Calculated properties

compound & space group & theory & net magnetic moment μ [μB per atom] \\
\hline
MnPdTe & R3m & OFR2 & 0.00 \\